Simulation summary

Within PBE+U, B2MnNa2O6 (No. 148) is found to have a formation energy of -2.39 eV per atom.